Within r²SCAN+rVV10 with HSE06 band edges, hexagonal NdGa₂(101̄2)/B1 LiF(100) (remark: this method failed a lab check: a barrier's change between two metals on one substrate; 4f levels left out) is found to have a Schottky barrier height for electrons of 4.45 eV and a Schottky barrier height for holes of 7.40 eV.